First-principles data

With MS-PBEl, we obtain for Si3O4 (space group Pbam) a calculated band gap of 0.00 eV.